Computed values

Task: estimate the HSE06+D3 result for a two-dimensional crystal of SbSeCl (P63mc, hexagonal) (1L) (remark: doubtful).
Answer: VBM depth below vacuum 7.09 eV

Task: estimate the r2SCAN+SOC result for the (11-20) face of InBP2 (P3m1, trigonal) (3.6-Å-thick slab).
Answer: VBM depth below vacuum 5.40 eV

Q: What does N12 give for a (10-11) surface slab of SiO2 (silicon dioxide) (thickness ≈ 14 Å, S substituted for the outermost O)?
A: The VBM depth below vacuum is 6.31 eV.

Q: What does PBEsol give for a neutral H vacancy (6-fold site) in a sheet of LaH2Cl (72-atom cell)?
A: The VBM depth below vacuum is 4.58 eV.

Q: What does PBEsol give for the (11-20) face of ordered Mg0.25Cd0.75Se0.75Te0.25 (P3m1, trigonal) (10.9-Å-thick slab)?
A: The VBM depth below vacuum is 5.53 eV.

Q: What does rVV10 give for a two-dimensional crystal of BaPb2C2O6F2 (R-3m, rhombohedral) (1L)?
A: The VBM depth below vacuum is 5.28 eV.

Task: estimate the HSE06 result for the (010) face of Y2Se3 (yttrium sesquiselenide) (C2/c, monoclinic) (6.0-Å-thick slab).
Answer: VBM depth below vacuum 5.80 eV

Task: estimate the LDA result for the (010) face of K2S2O5 (P21/m, monoclinic) (12.3-Å-thick slab).
Answer: VBM depth below vacuum 5.63 eV

Task: estimate the r2SCAN result for the (001) face of yttrium tin telluride (Y2SnTe4) (C2/m, monoclinic) (20.3-Å-thick slab).
Answer: VBM depth below vacuum 5.18 eV

Q: What does MS-PBEl give for a (11-20) surface slab of ordered Ba0.8Ca0.2Te (~10 Å thick ({110} of the parent cubic lattice), outermost Ba replaced by Pb)?
A: The VBM depth below vacuum is 5.02 eV.

Q: What does r2SCAN give for the (100) face of beryllium cadmium sulfide (BeCd3S4) (I-42m, tetragonal) (14.0-Å-thick slab)?
A: The VBM depth below vacuum is 6.38 eV.

Task: estimate the HSE06 result for Mn_Ca^× in a sheet of calcium manganese iodide (Ca2MnI6) (calculated in a cell of 36 atoms).
Answer: VBM depth below vacuum 7.02 eV

Task: estimate the r2SCAN+rVV10 result for S_O in a sheet of NiO2 (nickel dioxide) (1-in-24 replacement) (remark: doubtful).
Answer: VBM depth below vacuum 8.23 eV

Task: estimate the optB88-vdW result for the (100) face of tetragonal hafnia (5.3-Å-thick slab) (remark: doubtful: the cell's symmetry or starting geometry may have kept it from a lower structure).
Answer: VBM depth below vacuum 5.13 eV

Q: What does r2SCAN give for the (11-20) face of rubidium manganese vanadium bromide (RbMnVBr6) (P312, trigonal) (13.3-Å-thick slab)?
A: The VBM depth below vacuum is 6.31 eV.

Task: estimate the r2SCAN+rVV10 result for a two-dimensional crystal of tin nickel fluoride (Sn2NiF6) (P-3, trigonal) (1L).
Answer: VBM depth below vacuum 7.04 eV

Task: estimate the r2SCAN result for the (11-20) surface of Ga3NPSb (P3m1) (7.5 Å film).
Answer: VBM depth below vacuum 4.97 eV

Task: estimate the HSE12s result for a two-dimensional crystal of Sn2InSbSe5 (Cmc21, orthorhombic) (thickness of 2 layers).
Answer: VBM depth below vacuum 4.91 eV

Task: estimate the HISS result for a two-dimensional crystal of SnTeS4 (Pmn21, orthorhombic) (1L).
Answer: VBM depth below vacuum 6.55 eV

Task: estimate the PBEsol result for the (100) face of magnesium zinc sulfide (MgZn2S3) (I-4m2, tetragonal) (3.8-Å-thick slab).
Answer: VBM depth below vacuum 6.28 eV

Task: estimate the LDA result for the (100) face of Ag2GeSTe2 (Cmc21, orthorhombic) (13.0-Å-thick slab).
Answer: VBM depth below vacuum 5.11 eV

Task: estimate the HSE06 result for the (100) face of TlHF2 (I4/mcm, tetragonal) (11.7-Å-thick slab).
Answer: VBM depth below vacuum 7.77 eV

Task: estimate the HISS result for a sheet of PbCdSn2S4 (Pm) (1 layer) (remark: doubtful).
Answer: VBM depth below vacuum 3.66 eV

Task: estimate the HISS+SOC result for a (11-20) surface slab of MgCN2 (magnesium cyanamide) (thickness ≈ 8 Å, Zn substituted for the outermost Mg).
Answer: VBM depth below vacuum 6.79 eV